{"compound": "trigonal ordered In0.5Ga0.5Se", "space_group": "P-3m1", "system": "free-standing 2D crystal, 1-layer-thick film", "method": "PBE+D3(BJ)", "remark": "doubtful", "conduction band minimum below the vacuum level [eV]": 4.23}
{"compound": "triclinic In10Sb3PAs6", "space_group": "P1", "method": "PET-MAD-S 1.6 (machine-learned potential)", "longitudinal acoustic velocity (polycrystalline average) [km/s]": 3.888, "aggregate shear-wave velocity VS [km/s]": 2.067, "θD from the mean sound velocity [K]": 221.5}
{"compound": "tetragonal ordered Hf0.5Zr0.5N (110)", "space_group": "P4/mmm", "system": "9.0 Å thick layer", "method": "DFT (PBEsol)", "average nearest-neighbor distance ⟨dNN⟩ [Å]": 2.187, "film thickness (nucleus to nucleus) [Å]": 6.931, "shortest nearest-neighbor distance [Å]": 2.102}
{"compound": "MgCu3S2Se2", "space_group": "P3m1", "system": "Ag substituting for Mg, 1 in 4", "method": "DFT (r2SCAN)", "substitutional energy [eV]": 3.38}
{"compound": "cesium hexabromoplatinate (Cs2PtBr6)", "system": "(110)-oriented film, about 8 Å thick, orientation given in the ordered crystal's axes, with iodine in place of the outermost bromine", "method": "PW91", "conduction band minimum below the vacuum level [eV]": 4.77}
{"compound": "rutile GeO2", "space_group": "P42/mnm", "system": "(001) surface, 4.4 Å film", "method": "DFT (PBEsol)", "ionization potential [eV]": 6.95}
{"compound": "L11 PtCu", "space_group": "R-3m", "system": "(11-20) surface, 5.4 Å film", "method": "DFT (PBEsol)", "calculated bandgap [eV]": 0.00}
{"compound": "tetragonal ordered Cd0.8Hg0.2Te (100)", "space_group": "I-4", "system": "20.5 Å thick layer", "method": "PET-MAD-S 1.6 (machine-learned potential)", "surface energy per unit area [J/m2]": 0.47}
{"compound": "Sn4Ge3C", "space_group": "P-43m", "method": "SevenNet-l3i5 (machine-learned potential)", "SnGe–SnC mixing energy (F-43m endmembers as reference) [meV/atom]": 142.0}
{"compound": "tetragonal lithium silver oxide LiAgO", "space_group": "P-42m", "method": "DFT (r2SCAN)", "calculated max. energy gap near EF [eV]": 1.092, "calculated HOMO-LUMO gap [eV]": 1.092}
{"compound": "tetragonal aluminum (Al)", "space_group": "I4/mmm", "method": "RPBE", "DOS within ~0.4 eV of EF [states/eV per atom]": 0.408, "ω_max(Γ) of the simulation cell [cm-1]": 309.7}
{"compound": "rhombohedral ordered PbS0.5Se0.5 (11-20)", "space_group": "R3m", "system": "8.4 Å thick layer", "method": "PET-MAD-S 1.6 (machine-learned potential)", "surface energy per unit area [J/m2]": 0.27}